First-principles data

[HSE06] tetragonal ordered AgZn0.5Cd0.5 (I-4m2): density of states N(E) averaged over approximately E_F ± 0.2 eV = 0.219 states/eV per atom, Fermi velocity averaged over the Fermi surface = 13.36 10⁵ m/s
[PBEsol+SOC] tetragonal VNi2AgS4 (P-42m), -1.2% uniaxial strain along [110]: density of states N(E) averaged over approximately E_F ± 0.2 eV = 0.805 states/eV per atom, largest local magnetic moment (spin contribution) = 0.510 μ_B, largest magnitude of the atomic orbital moment μ_L = 0.060 μ_B